Compound  Symmetry  System  Method  Remark  Largest host-atom relaxation distance [Å]
rhombohedral Cs₃PS₃  R3m  neutral cesium self-interstitial, 56-atom host supercell  HSE06  -  0.706
trigonal CsMnCrF₆  P312  neutral manganese self-interstitial, 27-atom host supercell  r²SCAN  -  0.746
monoclinic Ba₂VPO₇  Cm  neutral interstitial hydrogen atom, 33-atom host supercell  HSE06  -  0.432
tetragonal Mg₃Y₂  P4/mmm  neutral vacancy on the magnesium sublattice (site 3 of 4), 40-atom host supercell  r²SCAN  -  0.133
tetragonal Ba₂CaCu₂ZnO₆  P4/mmm  neutral zinc self-interstitial, 48-atom host supercell  r²SCAN  doubtful: the cell, or its vacuum, may be too small for this result  0.771
rhombohedral Y₈As₃PS₃  R-3m  neutral phosphorus self-interstitial, 30-atom host supercell  r²SCAN  -  0.062
triclinic BaCuP₂O₇  P-1  neutral vacancy on the oxygen sublattice (site 6 of 7), 44-atom host supercell  HSE06  -  0.280
CsNiCl3-type CsCdBr₃  -  neutral cadmium self-interstitial, 30-atom host supercell  r²SCAN  -  2.325
CaYZn4  Immm  neutral Y interstitial, 24-atom cell  r²SCAN  -  0.695
BaSr2Mn2Si4O14  C2  neutral Mn vacancy (10-fold site), 46-atom cell  HSE06  -  0.348
rhombohedral Mo₃S₃I  R-3  neutral sulfur self-interstitial, 28-atom host supercell  r²SCAN  -  0.781
trigonal NbGaF₆  P312  neutral interstitial oxygen atom, 24-atom host supercell  GGA-PBEsol  -  2.803
Ni3GeSe4  I-42m  neutral Se interstitial, 32-atom cell  r²SCAN  -  1.909
Rh  Fm-3m  neutral N interstitial, 27-atom cell  r²SCAN  -  0.101
tetragonal BaAuAl₆  P4/mmm  neutral aluminum self-interstitial, 32-atom host supercell  r²SCAN  -  0.114
monoclinic Hf₃Zr₃Ti₂N₈  Cm  neutral nitrogen self-interstitial, 48-atom host supercell  r²SCAN  -  0.677
tetragonal Ti₂WCu  P4/mmm  neutral vacancy on the tungsten sublattice, 32-atom host supercell  r²SCAN  -  0.092
Zr2Ru12Si7  P-6  neutral Zr interstitial, 42-atom cell  r²SCAN  -  2.658
tetragonal La₂AuGa₇  P-4m2  neutral interstitial carbon atom, 30-atom host supercell  r²SCAN  -  0.353
monoclinic Ta₃WS₇Se  Cm  neutral interstitial nitrogen atom, 36-atom host supercell  r2SCAN+rVV10  -  0.899
Na2CdSnCl6  R3  neutral Cu interstitial, 30-atom cell  r²SCAN  -  1.080
monoclinic Na₂MnZrSe₄  P2/m  neutral zirconium self-interstitial, 32-atom host supercell  r²SCAN  not the ground state  2.405
triclinic Ba₂Mg₂Sb₃  P-1  neutral interstitial hydrogen atom, 28-atom host supercell  r²SCAN  -  0.229
orthorhombic Ba₄Au₃Zn  Pmm2  neutral gold on the zinc site, 32-atom host supercell  r²SCAN  -  0.219